Calculated properties

crystal, space group, case, functional, remark, result
adsorbate-free Cu (111) facet, -, "Cr atom (in C5CrO5; bonded to 5 C, and to 2 Cu of the surface) of reacted Cr(CO)6 (split into C5CrO5 (on Cu) and CO (on Cu)), coverage = 1.14/nm2", RPBE ΔSCF on r2SCAN+rVV10 geometries, not checked against measurements; other products may be lower; less sure for a transition metal in a compound, "chromium 2p3/2 core-electron binding energy shift (ΔCEBE) from Cr bonded to 6 C in gaseous Cr(CO)6, after addition of the work function of the surface without adsorbate -2.60 eV"
Si, -, "Au(Si)-C(Si) pair, charge 0, spin 1/2, about Cs symmetry, nucleus: Si with 4 Si at 2.36 Å, 3.87 Å from the atom with the most spin", PBEsol on HSE06 geometries, -, atomic spin population (Voronoi partitioning) 0.022 electrons
low-k organosilicate glass (SiCOH) with a 2:3 CH3:Si ratio (Si27C18O45H54 supercell), -, "one triplet O2 molecule, single-cell bottleneck, center-to-nearest-atom distance 1.84 Å in the pristine glass, closest approach 2.23 Å between O and H", r2SCAN+rVV10, not checked against measurements; the glass is a bond-switching model; the search can miss sites where the gas takes an electron or reacts, "energy barrier for permeation from the gas phase to the highest saddle point on the most favourable path through the glass 0.32 eV; diffusion energy barrier ΔE_diff (top of the easiest pathway through the glass, with the lowest-energy site as zero) 0.54 eV; ΔZPE (permeation barrier) 0.04 eV"
5-layer stack of BN in Ab Ca Ab Ba Ac stacking, -, "bottom-up stacking notation, uppercase anions", r2SCAN+rVV10, not checked against measurements, mean on-site electrostatic potential of layer 5 with respect to that of layer 4 (layers labeled from the bottom) 91.1 mV; Δne transferred upwards from layer 4 to layer 5 -2.97 ×10¹² cm⁻²
gas-phase reaction WO2Cl2 → WO2Cl + Cl, -, -, ωB97M-V//PBE0-D3(BJ), -, 298 K enthalpy of reaction 438.9 kJ/mol
Si–Si bond rupture on H₂O attack in aqueous medium (silicon represented by the cluster Si(OH)3–SiH3), -, "no further explicit waters, etchant at 1 mol/L, direct path with no adduct", LC-ωPBE-D3(BJ)/SMD//B3LYP-D4, this method missed its lab check, "ΔG of the reactant complex vs. separated reactants (25 °C) 8.4 kJ/mol; Gibbs energy of the transition state relative to the separated reactants (Si-O forms, Si-Si breaks and H transfer, 25 °C) 163.8 kJ/mol; product-complex free energy at 25 °C, referenced to the free reactants -88.9 kJ/mol"
reaction Cu(hfac)2* → Cu(hfac)* + hfac* on Al-terminated θ-CuAl2(001) precovered with 0.5 hfac per nm², -, "1.83 nm² cell, hfac: hexafluoroacetylacetonate", r2SCAN+rVV10//rev-vdW-DF2, the same calculation in rev-vdW-DF2 missed its lab check on clean surfaces' barriers; the surface itself rearranges; no saddle was found on the path, "barrier along the proposed path, relative to the gas-phase reactant -6.36 eV; ΔE_max of the proposed path (covered − clean surface, gas-phase reference) -0.40 eV"
amorphous InGaZnO4 (a-InGaZnO4), -, "O atom (bonded to 3 In; 2.87 Å from the defect) at an O vacancy holding two H (charge 0; as two H on metals; the missing O was bonded to 2 In and 1 Ga; nearest metals In at 2.0 Å, Ga at 2.0 Å, In at 2.9 Å, Ga at 3.6 Å and Ga at 3.9 Å)", LAK on r2SCAN geometries, "such values missed their lab check; a learned potential made the glass; includes a lasting rearrangement of the glass; the sign means little, as η is near 1", electric quadrupole coupling constant C_Q of the O-17 nucleus -4.43 MHz
gaseous LaBr2(NH2)⁻, -, "doublet, anion of: amidodibromolanthanum", ωB97X-D3(BJ), -, La(center)–Br(ligand) distance 2.834 Å; La-N internuclear distance 2.307 Å; Br–La–Br valence angle 121 deg; min ∠Br-La-N 109 deg; largest bromine–lanthanum–nitrogen bond angle 110 deg
adlayer of SiCl on Si-terminated IrSi(011) (axes b < a < c), -, supercell area of 1.57 nm², optB88-vdW//rev-vdW-DF2, not checked against measurements, "adlayer formation energy per adsorbate at 7.6 nm⁻², from SiH4(g), HCl(g) and H2(g) -1.63 eV; adlayer formation energy per adsorbate at 10.2 nm⁻², from SiH4(g), HCl(g) and H2(g) -1.38 eV"
AlN, P63mc, "intrinsic I1 fault on the (0001) plane, εzz = +3% (z ∥ plane normal), enthalpy at the corresponding fixed σzz, repeat distance 49 Å", TASK on r2SCAN geometries, not checked against measurements, "computed reference band gap, defect-free bulk 5.734 eV"
the gas-phase dissociative electron attachment e⁻ + SbHBr2 → SbBr2⁻ + H, -, -, B2GP-PLYP-D3(BJ)//ωB97X-D3(BJ), not checked against measurements; a ground state's spin is unsure, thermochemical threshold at 0 K 0.52 eV
monoclinic Ga2O3, -, "Nb(Ga) center, octahedral Ga site, +2 charge state", DFT (PBEsol), -, Nb-O bond length (2 nearest O atoms) 1.90 Å; stretching force constant between niobium and each of its 2 nearest oxygen atoms 15.3 eV/Å²; 3rd shortest Nb–O interatomic distance 1.96 Å; Nb–O stretching force constant for the 3rd nearest O atom 10.3 eV/Å²; Nb–O distance (4th nearest O atom) 2.02 Å; bond-stretching force constant k between Nb and its 4th closest O atom 6.7 eV/Å²
gas-phase fragmentation of NbCl2⁺ to Cl⁺ and neutral NbCl, -, -, ωB97M-V//ωB97X-D3(BJ), not checked against measurements, dissociation energy at 0 K 9.97 eV
the gas-phase dissociative electron attachment e⁻ + InF2I → InFI⁻ + F, -, -, ωB97M-V//ωB97X-D3(BJ), not checked against measurements, thermochemical threshold at 0 K 1.18 eV
the gas-phase dissociative electron attachment e⁻ + Mo(NtBu)2Me → Mo(NtBu)2⁻ + CH3, -, -, PBE0-D3(BJ)//ωB97X-D3(BJ), not checked against measurements, thermochemical threshold at 0 K 1.60 eV